[r2SCAN] Ga2PdRh in P4/mmm: absorptive part of the interband relative permittivity at 0.5 eV = 23, absorptive part of the interband relative permittivity at 0.75 eV = 18, absorptive part of the interband relative permittivity at 1 eV = 16, absorptive part of the interband relative permittivity at 1.25 eV = 16, absorptive part of the interband relative permittivity at 1.5 eV = 11, absorptive part of the interband relative permittivity at 2 eV = 10
[r2SCAN] Zr4PS5 in C2/m: absorptive part of the interband relative permittivity at 3 eV = 7.6, absorptive part of the interband relative permittivity at 5 eV = 6.9
[r2SCAN] Ba2Pt6SnP in C2/m: absorptive part of the interband relative permittivity at 3 eV = 12, absorptive part of the interband relative permittivity at 5 eV = 5.2
[r2SCAN] Ti2Be17 in R-3m: absorptive part of the interband relative permittivity at 0.5 eV = 57, absorptive part of the interband relative permittivity at 0.75 eV = 36, absorptive part of the interband relative permittivity at 1 eV = 34, absorptive part of the interband relative permittivity at 1.25 eV = 30, absorptive part of the interband relative permittivity at 1.5 eV = 22, absorptive part of the interband relative permittivity at 2 eV = 17
[r2SCAN] Ga3Pt4ScCa2 in P-4m2: absorptive part of the interband relative permittivity at 0.5 eV = 69, absorptive part of the interband relative permittivity at 0.75 eV = 60, absorptive part of the interband relative permittivity at 1 eV = 40, absorptive part of the interband relative permittivity at 1.25 eV = 29, absorptive part of the interband relative permittivity at 1.5 eV = 26, absorptive part of the interband relative permittivity at 2 eV = 14
[r2SCAN] TaGe in Immm: absorptive part of the interband relative permittivity at 3 eV = 16, absorptive part of the interband relative permittivity at 5 eV = 9.4
[r2SCAN] SrRhGa4 in Pmma: absorptive part of the interband relative permittivity at 3 eV = 14, absorptive part of the interband relative permittivity at 5 eV = 7.7
[r2SCAN] NbVMn2 in P4/mmm: absorptive part of the interband relative permittivity at 0.5 eV = 39, absorptive part of the interband relative permittivity at 0.75 eV = 31, absorptive part of the interband relative permittivity at 1 eV = 24, absorptive part of the interband relative permittivity at 1.25 eV = 21, absorptive part of the interband relative permittivity at 1.5 eV = 17, absorptive part of the interband relative permittivity at 2 eV = 18
[r2SCAN] Al4Mn2Sc in I4/mmm: absorptive part of the interband relative permittivity at 0.5 eV = 65, absorptive part of the interband relative permittivity at 0.75 eV = 42, absorptive part of the interband relative permittivity at 1 eV = 30, absorptive part of the interband relative permittivity at 1.25 eV = 24, absorptive part of the interband relative permittivity at 1.5 eV = 20, absorptive part of the interband relative permittivity at 2 eV = 17
[r2SCAN] Co4TaYB4 in P4/mmm: absorptive part of the interband relative permittivity at 3 eV = 13, absorptive part of the interband relative permittivity at 5 eV = 8.5
[r2SCAN] Y8CuSe4S3 in R-3m: absorptive part of the interband relative permittivity at 3 eV = 3.4, absorptive part of the interband relative permittivity at 5 eV = 5.4
[r2SCAN] Ni2UB2C in I4/mmm: absorptive part of the interband relative permittivity at 3 eV = 12, absorptive part of the interband relative permittivity at 5 eV = 7.1
[r2SCAN] Rh4TiHf3 in P4/mmm: absorptive part of the interband relative permittivity at 0.5 eV = 117, absorptive part of the interband relative permittivity at 0.75 eV = 37, absorptive part of the interband relative permittivity at 1 eV = 19, absorptive part of the interband relative permittivity at 1.25 eV = 14, absorptive part of the interband relative permittivity at 1.5 eV = 12, absorptive part of the interband relative permittivity at 2 eV = 9.7
[r2SCAN] CaSrF5 in P4/mmm: absorptive part of the interband relative permittivity at 3 eV = 0.09, absorptive part of the interband relative permittivity at 5 eV = 0.00
[r2SCAN] In7Ag2La3 in R-3m: absorptive part of the interband relative permittivity at 0.5 eV = 43, absorptive part of the interband relative permittivity at 0.75 eV = 38, absorptive part of the interband relative permittivity at 1 eV = 42, absorptive part of the interband relative permittivity at 1.25 eV = 43, absorptive part of the interband relative permittivity at 1.5 eV = 36, absorptive part of the interband relative permittivity at 2 eV = 28
[r2SCAN] ScCoIr2B in P4/mmm: absorptive part of the interband relative permittivity at 3 eV = 21, absorptive part of the interband relative permittivity at 5 eV = 11
[r2SCAN] Rh5In2As in Pbam: absorptive part of the interband relative permittivity at 0.5 eV = 54, absorptive part of the interband relative permittivity at 0.75 eV = 51, absorptive part of the interband relative permittivity at 1 eV = 45, absorptive part of the interband relative permittivity at 1.25 eV = 41, absorptive part of the interband relative permittivity at 1.5 eV = 35, absorptive part of the interband relative permittivity at 2 eV = 25
[r2SCAN] AuSc3C in Pm-3m: absorptive part of the interband relative permittivity at 0.5 eV = 52, absorptive part of the interband relative permittivity at 0.75 eV = 27, absorptive part of the interband relative permittivity at 1 eV = 9.9, absorptive part of the interband relative permittivity at 1.25 eV = 7.9, absorptive part of the interband relative permittivity at 1.5 eV = 10, absorptive part of the interband relative permittivity at 2 eV = 12
[r2SCAN] Au2PtY3 in P4/mmm: absorptive part of the interband relative permittivity at 3 eV = 6.2, absorptive part of the interband relative permittivity at 5 eV = 9.3
[r2SCAN] padmaite (PdBiSe): absorptive part of the interband relative permittivity at 3 eV = 18, absorptive part of the interband relative permittivity at 5 eV = 5.3
[r2SCAN] OsHo3 in Pnma: absorptive part of the interband relative permittivity at 0.5 eV = 69, absorptive part of the interband relative permittivity at 0.75 eV = 48, absorptive part of the interband relative permittivity at 1 eV = 37, absorptive part of the interband relative permittivity at 1.25 eV = 26, absorptive part of the interband relative permittivity at 1.5 eV = 18, absorptive part of the interband relative permittivity at 2 eV = 21
[r2SCAN+rVV10] LaZnBi2 in P4/nmm: absorptive part of the interband relative permittivity at 0.5 eV = 28, absorptive part of the interband relative permittivity at 0.75 eV = 19, absorptive part of the interband relative permittivity at 1 eV = 24, absorptive part of the interband relative permittivity at 1.25 eV = 20, absorptive part of the interband relative permittivity at 1.5 eV = 26, absorptive part of the interband relative permittivity at 2 eV = 28
[r2SCAN] Ti3RhC in Cmcm: absorptive part of the interband relative permittivity at 0.5 eV = 54, absorptive part of the interband relative permittivity at 0.75 eV = 50, absorptive part of the interband relative permittivity at 1 eV = 42, absorptive part of the interband relative permittivity at 1.25 eV = 38, absorptive part of the interband relative permittivity at 1.5 eV = 31, absorptive part of the interband relative permittivity at 2 eV = 21
[r2SCAN] GaTi3C in Pmmm: absorptive part of the interband relative permittivity at 0.5 eV = 36, absorptive part of the interband relative permittivity at 0.75 eV = 24, absorptive part of the interband relative permittivity at 1 eV = 20, absorptive part of the interband relative permittivity at 1.25 eV = 21, absorptive part of the interband relative permittivity at 1.5 eV = 23, absorptive part of the interband relative permittivity at 2 eV = 21
[r2SCAN] NbTaSn2Se4 in P-6m2: absorptive part of the interband relative permittivity at 3 eV = 12, absorptive part of the interband relative permittivity at 5 eV = 11
[r2SCAN] Pt3Sb in I4/mmm: absorptive part of the interband relative permittivity at 0.5 eV = 14, absorptive part of the interband relative permittivity at 0.75 eV = 18, absorptive part of the interband relative permittivity at 1 eV = 24, absorptive part of the interband relative permittivity at 1.25 eV = 31, absorptive part of the interband relative permittivity at 1.5 eV = 38, absorptive part of the interband relative permittivity at 2 eV = 45
[r2SCAN] Pd4SrBaGe2 in P-6m2: absorptive part of the interband relative permittivity at 3 eV = 5.0, absorptive part of the interband relative permittivity at 5 eV = 5.7
[r2SCAN+rVV10] SrSnP in P4/nmm: absorptive part of the interband relative permittivity at 0.5 eV = 2.0, absorptive part of the interband relative permittivity at 0.75 eV = 1.8, absorptive part of the interband relative permittivity at 1 eV = 2.4, absorptive part of the interband relative permittivity at 1.25 eV = 8.1, absorptive part of the interband relative permittivity at 1.5 eV = 8.2, absorptive part of the interband relative permittivity at 2 eV = 9.8
[r2SCAN] InRuLa in Pnma: absorptive part of the interband relative permittivity at 0.5 eV = 54, absorptive part of the interband relative permittivity at 0.75 eV = 43, absorptive part of the interband relative permittivity at 1 eV = 47, absorptive part of the interband relative permittivity at 1.25 eV = 41, absorptive part of the interband relative permittivity at 1.5 eV = 32, absorptive part of the interband relative permittivity at 2 eV = 22
[r2SCAN] Ti4C2BiSb in P-6m2: absorptive part of the interband relative permittivity at 0.5 eV = 54, absorptive part of the interband relative permittivity at 0.75 eV = 39, absorptive part of the interband relative permittivity at 1 eV = 36, absorptive part of the interband relative permittivity at 1.25 eV = 23, absorptive part of the interband relative permittivity at 1.5 eV = 21, absorptive part of the interband relative permittivity at 2 eV = 17
[r2SCAN] Sn4In3AuBa2 in P-4m2: absorptive part of the interband relative permittivity at 0.5 eV = 46, absorptive part of the interband relative permittivity at 0.75 eV = 25, absorptive part of the interband relative permittivity at 1 eV = 20, absorptive part of the interband relative permittivity at 1.25 eV = 21, absorptive part of the interband relative permittivity at 1.5 eV = 26, absorptive part of the interband relative permittivity at 2 eV = 22
[r2SCAN+rVV10] Sn3SeS2 in Immm: absorptive part of the interband relative permittivity at 3 eV = 21, absorptive part of the interband relative permittivity at 5 eV = 5.7